Computed values

## bcc W(110) / 7 atomic planes of N-terminated rock-salt TiN(111) / hcp Ru(0001) junction, lowest layer named first, shared in-plane supercell holding 10:9:12 surface cells, peak strain 3.1%, angle between close-packed rows across the lower interface 0°, across the upper 29°
r2SCAN meta-GGA results
remark: an idealized interface
interlayer spacing (between the lower W and the TiN): 1.22 Å
shortest W-N distance (between the lower W and the TiN): 2.06 Å
shortest W-Ti distance (between the lower W and the TiN): 2.87 Å

## CsCl-type RuAl(110) / NaCl-type TaN(111) (7 atomic planes, N-terminated) / CsCl-type RuAl(110) junction, lowest layer named first, shared in-plane supercell holding 8:12:8 surface cells, peak strain 3%, angle between close-packed rows across the lower interface 7°, across the upper 7°
r2SCAN meta-GGA results
remark: an idealized interface; a layer is distorted or partly rebuilt
interlayer spacing (between the TaN and the upper RuAl): 1.80 Å
shortest N-Al distance (between the TaN and the upper RuAl): 2.02 Å
shortest N-Ru distance (between the TaN and the upper RuAl): 2.03 Å
shortest Ta-Al distance (between the TaN and the upper RuAl): 2.89 Å
shortest Ta-Ru distance (between the TaN and the upper RuAl): 2.70 Å

## bcc Mo(110) / FeB-type HfSi(010) junction, from bottom to top, interface supercell of 10:2 surface cells, strain no more than 2.8%, close-packed rows 4° off those of the crystal before
r2SCAN meta-GGA results
remark: an idealized interface; a lower structure may exist
interlayer spacing (between the lower Mo and the upper HfSi): 2.23 Å
shortest Mo-Si distance (between the lower Mo and the upper HfSi): 2.46 Å
shortest Mo-Hf distance (between the lower Mo and the upper HfSi): 2.82 Å

## the MnP-type NiSi(010) / 4 atomic planes of hcp Ru(0001) / MnP-type NiSi(010) junction, listed from the bottom up, matched at 3:13:3 surface cells, strained by up to 2.8%, each crystal's close-packed rows turned from the last one's by 3° then 3°
r2SCAN meta-GGA results
remark: an idealized interface; a lower structure may exist
interlayer spacing (between the lower NiSi and the Ru): 2.07 Å
shortest Si-Ru distance (between the lower NiSi and the Ru): 2.36 Å
shortest Ni-Ru distance (between the lower NiSi and the Ru): 2.46 Å

## bcc W(110) / D022 Al3Ti(112) junction, layers bottom-up, 12:3 surface cells, max. strain 1.1%, close-packed directions parallel
r2SCAN meta-GGA results
remark: an idealized interface
interlayer spacing (between the lower W and the upper Al3Ti): 2.25 Å
shortest W-Al distance (between the lower W and the upper Al3Ti): 2.63 Å
shortest W-Ti distance (between the lower W and the upper Al3Ti): 2.66 Å

## junction of two C11b MoSi2(110) leads separated by 7 atomic planes of N-terminated NaCl-type TiN(111), lowest layer named first, shared in-plane supercell holding 3:7:3 surface cells, peak strain 0.8%, angle between close-packed rows across the lower interface 19°, across the upper 19°
r2SCAN meta-GGA results
remark: an idealized interface
interlayer spacing (between the TiN and the upper MoSi2): 1.66 Å
shortest N-Si distance (between the TiN and the upper MoSi2): 1.82 Å
shortest N-Mo distance (between the TiN and the upper MoSi2): 2.11 Å
shortest Ti-Si distance (between the TiN and the upper MoSi2): 2.97 Å
shortest Ti-Mo distance (between the TiN and the upper MoSi2): 2.80 Å

## bcc W(110) / MnP-type PtSi(010) junction, from bottom to top, interface supercell of 14:3 surface cells, strain no more than 1.8%, close-packed rows 6° off those of the crystal before
r2SCAN meta-GGA results
remark: an idealized interface; a lower structure may exist
interlayer spacing (between the lower W and the upper PtSi): 2.21 Å
shortest W-Si distance (between the lower W and the upper PtSi): 2.47 Å
shortest W-Pt distance (between the lower W and the upper PtSi): 2.67 Å

## hcp Ru(0001) / 3 atomic planes of Ta-terminated rock-salt TaN(111) / CsCl-type NiAl(110) junction, lowest layer named first, shared in-plane supercell holding 21:16:11 surface cells, peak strain 2.9%, angle between close-packed rows across the lower interface 11°, across the upper 11°
r2SCAN meta-GGA results
remark: an idealized interface
interlayer spacing (between the lower Ru and the TaN): 2.25 Å
shortest Ru-N distance (between the lower Ru and the TaN): 3.51 Å
shortest Ru-Ta distance (between the lower Ru and the TaN): 2.45 Å

## rock-salt TaN(111)–fcc Ir(111) boundary where TaN ends in a plane of N atoms, from bottom to top, interface supercell of 3:4 surface cells, strain no more than 0.5%, close-packed rows 30° off those of the crystal before
r2SCAN meta-GGA results
remark: an idealized interface
interlayer spacing (between the lower TaN and the upper Ir): 1.92 Å
shortest N-Ir distance (between the lower TaN and the upper Ir): 2.02 Å
shortest Ta-Ir distance (between the lower TaN and the upper Ir): 2.77 Å

## MnP-type NiSi(010) / NaCl-type TaN(111) (7 atomic planes, N-terminated) / MnP-type NiSi(010) junction, lowest layer named first, shared in-plane supercell holding 3:10:3 surface cells, peak strain 2.3%, angle between close-packed rows across the lower interface 7°, across the upper 7°
r2SCAN meta-GGA results
remark: an idealized interface; a layer is distorted or partly rebuilt
interlayer spacing (between the TaN and the upper NiSi): 1.87 Å
shortest N-Si distance (between the TaN and the upper NiSi): 1.80 Å
shortest N-Ni distance (between the TaN and the upper NiSi): 1.95 Å
shortest Ta-Si distance (between the TaN and the upper NiSi): 2.46 Å
shortest Ta-Ni distance (between the TaN and the upper NiSi): 2.65 Å

## (111)/(001) interphase boundary between fcc copper and CrB-structure HfAl, from bottom to top, interface supercell of 19:6 surface cells, strain no more than 1.7%, close-packed rows 10° off those of the crystal before
r2SCAN meta-GGA results
remark: an idealized interface
interlayer spacing (between the lower Cu and the upper HfAl): 2.20 Å
shortest Cu-Al distance (between the lower Cu and the upper HfAl): 2.37 Å
shortest Cu-Hf distance (between the lower Cu and the upper HfAl): 2.56 Å

## face-centred cubic Al(111) contact with a 7-atomic-layer rocksalt-structure TiN(111) interlayer, N-terminated, bottom electrode first and aligned with the top one, up to 3.7% strain, close-packed rows parallel
r2SCAN meta-GGA results
remark: an idealized interface
interlayer spacing (between the lower Al and the TiN): 1.05 Å
shortest Al-N distance (between the lower Al and the TiN): 1.97 Å
shortest Al-Ti distance (between the lower Al and the TiN): 2.97 Å

## the hcp Ru(0001) / 7 atomic planes of bcc Mo(110) / hcp Ru(0001) junction, listed from the bottom up, matched at 15:14:15 surface cells, strained by up to 1.8%, each crystal's close-packed rows turned from the last one's by 11° then 11°
r2SCAN meta-GGA results
remark: an idealized interface
interlayer spacing (between the lower Ru and the Mo): 2.28 Å
shortest Ru-Mo distance (between the lower Ru and the Mo): 2.44 Å

## the Al-terminated θ-CuAl2(110) / 3 atomic planes of Ta-terminated rock-salt TaN(111) / Al-terminated θ-CuAl2(110) junction, listed from the bottom up, matched at 3:7:3 surface cells, strained by up to 2.1%, each crystal's close-packed rows turned from the last one's by 17° then 17°
r2SCAN meta-GGA results
remark: an idealized interface; a layer is distorted or partly rebuilt
interlayer spacing (between the TaN and the upper CuAl2): 2.07 Å
shortest N-Al distance (between the TaN and the upper CuAl2): 3.37 Å
shortest N-Cu distance (between the TaN and the upper CuAl2): 3.21 Å
shortest Ta-Al distance (between the TaN and the upper CuAl2): 2.61 Å
shortest Ta-Cu distance (between the TaN and the upper CuAl2): 2.63 Å

## bcc Mo(110) / Ta-terminated CuAl2-type Ta2Si(110) junction, from bottom to top, interface supercell of 10:3 surface cells, strain no more than 2%, close-packed rows 1° off those of the crystal before
r2SCAN meta-GGA results
remark: an idealized interface
interlayer spacing (between the lower Mo and the upper Ta2Si): 1.04 Å
shortest Mo-Si distance (between the lower Mo and the upper Ta2Si): 2.46 Å
shortest Mo-Ta distance (between the lower Mo and the upper Ta2Si): 3.02 Å

## junction of two C11b MoSi2(110) leads separated by 7 atomic planes of Ta-terminated NaCl-type TaN(111), lowest layer named first, shared in-plane supercell holding 3:7:3 surface cells, peak strain 3.3%, angle between close-packed rows across the lower interface 19°, across the upper 19°
r2SCAN meta-GGA results
remark: an idealized interface; a lower structure may exist
interlayer spacing (between the TaN and the upper MoSi2): 2.33 Å
shortest N-Si distance (between the TaN and the upper MoSi2): 3.60 Å
shortest N-Mo distance (between the TaN and the upper MoSi2): 3.72 Å
shortest Ta-Si distance (between the TaN and the upper MoSi2): 2.47 Å
shortest Ta-Mo distance (between the TaN and the upper MoSi2): 2.68 Å

## fcc Cu(001) / 4 atomic planes of rock-salt TiN(001) / fcc Cu(001) junction, lowest layer named first, shared in-plane supercell holding 13:10:13 surface cells, peak strain 2.4%, angle between close-packed rows across the lower interface 15°, across the upper 15°
r2SCAN meta-GGA results
remark: an idealized interface
interlayer spacing (between the lower Cu and the TiN): 2.24 Å
shortest Cu-N distance (between the lower Cu and the TiN): 2.05 Å
shortest Cu-Ti distance (between the lower Cu and the TiN): 2.64 Å

## fcc-Cu(111)/bcc-Nb(110) (4 ML)/fcc-Cu(111) junction, bottom-to-top order, 14:10:14 commensurate interface supercell (surface cells per layer), max. strain 2.1%, layer-to-layer twist of close-packed rows 9°, then 9°, top and bottom electrodes aligned
r2SCAN meta-GGA results
remark: an idealized interface
interlayer spacing (between the lower Cu and the Nb): 2.34 Å
shortest Cu-Nb distance (between the lower Cu and the Nb): 2.53 Å

## CsCl-type RuAl(110) / 4 atomic planes of hcp Ru(0001) / CsCl-type RuAl(110) junction, bottom-up layer order, 5:10:5 surface-cell ratio, up to 3.2% applied strain, close-packed rows parallel
r2SCAN meta-GGA results
remark: an idealized interface
interlayer spacing (between the Ru and the upper RuAl): 2.23 Å
shortest Ru-Al distance (between the Ru and the upper RuAl): 2.61 Å
shortest Ru-Ru distance (between the Ru and the upper RuAl): 2.54 Å

## fcc Cu(111) / 4 atomic planes of bcc Ta(110) / hcp Ru(0001) junction, lowest layer named first, shared in-plane supercell holding 25:18:22 surface cells, peak strain 1.4%, angle between close-packed rows across the lower interface 10°, across the upper 5°
r2SCAN meta-GGA results
remark: an idealized interface
interlayer spacing (between the lower Cu and the Ta): 2.31 Å
shortest Cu-Ta distance (between the lower Cu and the Ta): 2.52 Å

## the C11b WSi2(110) / one sheet of graphene / C11b WSi2(110) junction, listed from the bottom up, matched at 4:13:4 surface cells, strained by up to 1.2%, each crystal's close-packed rows turned from the last one's by 16° then 16°, taking the sheet's zigzag rows
r2SCAN+rVV10 results
remark: an idealized interface; a lower structure may exist
interlayer spacing (between the lower WSi2 and the graphene): 3.39 Å
shortest Si-C distance (between the lower WSi2 and the graphene): 3.36 Å
shortest W-C distance (between the lower WSi2 and the graphene): 3.44 Å

## Ir2Si-terminated MnP-type IrSi(101) / 7 atomic planes of Ta-terminated rock-salt TaN(111) / Ir2Si-terminated MnP-type IrSi(101) junction, bottom-to-top order, 4:12:4 commensurate interface supercell (surface cells per layer), max. strain 3.1%, layer-to-layer twist of close-packed rows 13°, then 13°, top and bottom electrodes aligned
r2SCAN meta-GGA results
remark: an idealized interface; a layer is distorted or partly rebuilt; a lower structure may exist
interlayer spacing (between the lower IrSi and the TaN): 2.16 Å
shortest Si-N distance (between the lower IrSi and the TaN): 3.46 Å
shortest Si-Ta distance (between the lower IrSi and the TaN): 2.71 Å
shortest Ir-N distance (between the lower IrSi and the TaN): 3.33 Å
shortest Ir-Ta distance (between the lower IrSi and the TaN): 2.60 Å

## Si-terminated fluorite CoSi2(111) / 7 atomic planes of N-terminated rock-salt TaN(111) / Si-terminated fluorite CoSi2(111) junction, bottom-to-top order, 9:13:9 commensurate interface supercell (surface cells per layer), max. strain 0.4%, layer-to-layer twist of close-packed rows 14°, then 14°, top and bottom electrodes aligned
r2SCAN meta-GGA results
remark: an idealized interface
interlayer spacing (between the lower CoSi2 and the TaN): 1.58 Å
shortest Si-N distance (between the lower CoSi2 and the TaN): 1.78 Å
shortest Si-Ta distance (between the lower CoSi2 and the TaN): 2.81 Å
shortest Co-N distance (between the lower CoSi2 and the TaN): 2.05 Å
shortest Co-Ta distance (between the lower CoSi2 and the TaN): 2.65 Å

## the fcc Rh(111) / 2 atomic planes of bcc Mo(110) / fcc Rh(111) junction, listed from the bottom up, matched at 6:5:6 surface cells, strained by up to 3%, each crystal's close-packed rows turned from the last one's by 19° then 19°, the two leads twinned
r2SCAN meta-GGA results
remark: an idealized interface
interlayer spacing (between the lower Rh and the Mo): 2.25 Å
shortest Rh-Mo distance (between the lower Rh and the Mo): 2.41 Å

## bcc Mo(110) / bcc W(110) junction, listed from the bottom up, strained by up to 0.3%, each crystal's close-packed rows turned from the last one's by 32°
r2SCAN meta-GGA results
remark: an idealized interface
interlayer spacing (between the lower Mo and the upper W): 2.23 Å
shortest Mo-W distance (between the lower Mo and the upper W): 2.67 Å

## fcc Cu(111) / one sheet of graphene / hcp Ru(0001) junction, bottom to top, 16:16:13 surface-cell match, max strain 1.8%, close-packed rows of each layer rotated 0° then 14° from the layer below, zigzag rows for the sheet
r2SCAN+rVV10 results
remark: an idealized interface
interlayer spacing (between the lower Cu and the graphene): 2.99 Å
shortest Cu-C distance (between the lower Cu and the graphene): 2.55 Å

## bcc Mo(110) / 4 atomic planes of hcp Ti(0001) / bcc W(110) junction, bottom-up layer order, 15:14:15 surface-cell ratio, up to 1.2% applied strain, close-packed rows parallel
r2SCAN meta-GGA results
remark: an idealized interface
interlayer spacing (between the lower Mo and the Ti): 2.28 Å
shortest Mo-Ti distance (between the lower Mo and the Ti): 2.65 Å

## Ta-terminated rock-salt TaN(111) / L12 Al3Sc(111) junction, from bottom to top, interface supercell of 13:4 surface cells, strain no more than 1.6%, close-packed rows 14° off those of the crystal before
r2SCAN meta-GGA results
remark: an idealized interface
interlayer spacing (between the lower TaN and the upper Al3Sc): 2.42 Å
shortest N-Al distance (between the lower TaN and the upper Al3Sc): 3.54 Å
shortest N-Sc distance (between the lower TaN and the upper Al3Sc): 3.77 Å
shortest Ta-Al distance (between the lower TaN and the upper Al3Sc): 2.68 Å
shortest Ta-Sc distance (between the lower TaN and the upper Al3Sc): 2.85 Å

## hcp Ru(0001) / 3 atomic planes of Ta-terminated rock-salt TaN(111) / CsCl-type RuAl(110) junction, lowest layer named first, shared in-plane supercell holding 21:16:11 surface cells, peak strain 2.7%, angle between close-packed rows across the lower interface 11°, across the upper 11°
r2SCAN meta-GGA results
remark: an idealized interface
interlayer spacing (between the TaN and the upper RuAl): 2.32 Å
shortest N-Al distance (between the TaN and the upper RuAl): 3.66 Å
shortest N-Ru distance (between the TaN and the upper RuAl): 3.45 Å
shortest Ta-Al distance (between the TaN and the upper RuAl): 2.64 Å
shortest Ta-Ru distance (between the TaN and the upper RuAl): 2.38 Å

## Mo(110)/PtAl(001) (bcc/B20) heterostructure, from bottom to top, interface supercell of 20:6 surface cells, strain no more than 1%, close-packed rows 6° off those of the crystal before
r2SCAN meta-GGA results
remark: an idealized interface
interlayer spacing (between the lower Mo and the upper PtAl): 2.57 Å
shortest Mo-Al distance (between the lower Mo and the upper PtAl): 2.55 Å
shortest Mo-Pt distance (between the lower Mo and the upper PtAl): 2.58 Å

## face-centred cubic Rh(111) contact with a 11-atomic-layer rocksalt-structure TaN(111) interlayer, Ta-terminated, stacking sequence from the bottom, 4:3:4 surface-cell match, coherency strain at most 0.1%, relative azimuthal rotation of close-packed rows between neighbours 30° then 30°, twin relationship between the leads
r2SCAN meta-GGA results
remark: an idealized interface; a lower structure may exist
interlayer spacing (between the TaN and the upper Rh): 2.16 Å
shortest N-Rh distance (between the TaN and the upper Rh): 3.52 Å
shortest Ta-Rh distance (between the TaN and the upper Rh): 2.41 Å

## fcc Cu(001) / Si-terminated fluorite CoSi2(001) junction, layers bottom-up, 9:4 surface cells, max. strain 0.5%, close-packed directions parallel
r2SCAN meta-GGA results
remark: an idealized interface; a lower structure may exist
interlayer spacing (between the lower Cu and the upper CoSi2): 2.01 Å
shortest Cu-Si distance (between the lower Cu and the upper CoSi2): 2.29 Å
shortest Cu-Co distance (between the lower Cu and the upper CoSi2): 3.43 Å